DFT results

According to DFT-r2SCAN, a Si dangling bond (backed by three Si, a centre of the Pb family) near the interface of SiO2/Si(001) (model 2) (1.1 Å into the Si from interface 1, total charge +1, reaction: Si-H → bare Si + H in a nearby bond) (remark: one path at one site in one model; only H's modes are counted; the same calculation in HSE06 missed its lab check) has a ΔE_ZPE‡ (forward, H) of -0.065 eV, a zero-point energy correction to the forward activation energy, with deuterium of -0.046 eV, a ΔE_ZPE,rev (H) of -0.053 eV, a ZPE(transition state) − ZPE(final state) for deuterium of -0.037 eV, a reaction ZPE change, products minus reactants, with ¹H of -0.012 eV and a ZPE correction to the reaction energy (D) of -0.009 eV.